DFT results

Formula & Space group & Method & Remark & Result \\
\hline
Li2HfO3 & Cmmm, orthorhombic & HSE06 & - & theoretical direct band gap 6.23 eV; theoretical Eg^SOC 5.71 eV \\
Sc2MgN & Pmmn & r²SCAN & the magnetic order is undecided & net magnetic moment μ 0.12 μ_B/atom \\